First-principles data

formula; theory; interface energy per unit area [J m⁻²]
AlN(10-10) contacted by Tm; r²SCAN; 0.64